m-hafnium dioxide, Si substitutional on Hf complexed with interstitial F (Si_Hf–Fᵢ) by HSE (remark: Si_Hf–F_i(+2) can rearrange into a lower defect; Si_Hf–F_i can rearrange into a lower defect; the host may rearrange around Si_Hf–F_i(+2); F_i(+1) can rearrange into a lower defect; F_i can rearrange into a lower defect) -> pairing energy (> 0 is attractive) for Fermi level at the host's own trapped hole's level 0.32 eV